DFT results

compound  space group  case  lab value  method  remark  result
rhombohedral Li₃PS₃  R3m  -  -  DFT-PBEsol  -  volume 18 Å³ per atom
monoclinic ordered PdTeSe₀.₅S₀.₅  Pm  -  -  DFT-PBEsol  -  phonon-limited resistivity at 300 K 26 μΩ cm
tetragonal ordered KNaSe₀.₅Te₀.₅  P4mm  -  -  r2SCAN0  -  calculated band gap 3.8 eV
orthorhombic ordered TlAuSe₁.₅S₀.₅  Amm2  -1.2% strain applied along the [010] axis  -  revTPSS  -  density of states within about 0.2 eV of the Fermi level 0.069 states/eV per atom
rhombohedral Zr₂CO  R3̄m  -  -  DFT-PBEsol  -  volume 12 Å³ per atom
tetragonal BSi₂As  I4̄2d  under 1.5 GPa  -  vdW-DF3-opt2  -  volume 16 Å³ per atom
cubic NaMoTl₂F₆  Fm3̄m  -  a = 8.65 Å (elpasolite, powder diffraction), density 6.45 g/cm³ (elpasolite, powder)  DFT-HSE06  -  lattice constant a 8.711 Å; density 6.447 g/cm³; mean distance to the nearest neighbour 2.284 Å
CaScCu2Pb2  P-3m1  +0.5% biaxial strain in the (0001) plane  -  r2SCAN+SOC  doubtful  energy relative to the unstrained cell 0.402 meV/atom
tetragonal ordered In₀.₅Ga₀.₁₂₅Al₀.₃₇₅P  I4̄m2  -  -  DFT-r2SCAN  -  volume 23 Å³ per atom
orthorhombic Zr₄N  Cmmm  -  -  HISS  -  calculated band gap 0.0 eV
CoPtCu  P4/nmm  -  -  MACE-MPA-0 (machine-learned potential)  -  shear modulus (Hill average) 84.18 GPa; Young's modulus (Hill average) 219.9 GPa; elastic constant C11 349.2 GPa; elastic constant C12 83.84 GPa; elastic constant C13 154.0 GPa; elastic constant C33 230.3 GPa
monoclinic IBr  P2₁/c  lattice fixed to that of ICl  -  HSE06+D3(BJ)  -  calculated band gap 2.5 eV
Nb₂AlC MAX phase  P6₃/mmc  -  -  DFT-PBEsol  -  formation energy -0.6 eV per atom
tetragonal YTiIr₂  P4/mmm  -  -  PBEsol+SOC  -  density of states within about 0.2 eV of the Fermi level 0.814 states/eV per atom
rhombohedral BaPdAu₂  R3̄m  -  -  PET-MAD-S 1.6 (machine-learned potential)  -  elastic constant C44 13.58 GPa; Poisson's ratio (Hill average) 0.338; longitudinal speed of sound in a polycrystal 2.889 km/s; transverse speed of sound in a polycrystal 1.428 km/s; elastic Debye temperature 162.6 K
trigonal ordered Mg₀.₂₅Hg₀.₂₅Zn₀.₅O  P3m1  -  -  DFT-r2SCAN  without LO-TO splitting  highest zone-center phonon 597 cm⁻¹